Simulation summary

We ran MACE-MPA-0 (machine-learned potential) on the tetragonal BaNbRhAs2(100) surface (I-4m2) (12.2 Å thick) and found that its surface energy is 1.03 J/m². When the neutral point defect V_{Li} in trigonal NaLi2AcP2 (P-3m1) (pure-element reservoirs, 54-atom supercell) is calculated with GGA-PBEsol, the formation energy is 1.73 eV. We ran r²SCAN on the neutral point defect V_{In} in tetragonal BaAg2InSe4 (I-42m) (pure-element reservoirs, 32-atom supercell) and found that its formation energy is 4.26 eV. When a neutral Si-on-Pd antisite (5-fold site) in La2Pd3AlSi4 (P-4m2) (30-atom cell) is calculated with HISS, the density of states within about 0.4 eV of the Fermi level is 0.237 states/eV per atom.